Simulation summary

Compound, Symmetry, System, Theory, Remark, Result, lab value
Mo2Ru, I4/mmm, -, r²SCAN, -, lowest optical phonon at the zone centre (negative if imaginary) 101.4 cm⁻¹, -
AuCu2SbS4, I-42m, -2% uniaxial strain along [001], PET-MAD-S 1.6 (machine-learned potential), without LO-TO splitting, highest zone-center phonon frequency 324 cm⁻¹, -
AgLiHgSiSe4, I-4, -, GGA-PBEsol, -, volume 24 Å³ per atom, -
ordered In0.25Ga0.25Al0.5Sb0.5As0.5, Cm, -, GLLB-SC, -, calculated band gap 0.6 eV, -
TaPt2Ni, I-4m2, -, PBEsol+DMFT, -, largest lasting moment of a d shell in the paramagnet 0.047 μB; largest instantaneous moment of a d shell 1.028 μB; mass enhancement of the quasiparticles 1.110, -
CaY2SnO6, R3, -, r²SCAN, -, lowest optical phonon at the zone centre (negative if imaginary) 151.2 cm⁻¹, -
Cs2HgGeCl6, Fm-3m, -, r²SCAN, without LO-TO splitting, highest zone-center phonon frequency 239 cm⁻¹, -
Mg2Zn2Se3Te, Cm, -, PET-OMAD-S (machine-learned potential), -, lowest optical phonon at the zone centre (negative if imaginary) 45.52 cm⁻¹, -
CdNbAu2, P4/mmm, -, HSE, -, elastic Debye temperature 217.1 K, -
Hf8Co2MgAg, I4/mmm, -, PET-OMat-S (machine-learned potential), -, bulk modulus 106 GPa, -
SiC, P42/mnm, -1.6% (001) biaxial strain, TASK, -, calculated smallest direct gap 3.470 eV, "unstrained SiC (3C, F-43m): smallest direct gap = 6.0 eV (298 K)"
KClF2, P63/mmc, -, r²SCAN, -, lowest optical phonon at the zone centre (negative if imaginary) -25.67 cm⁻¹, -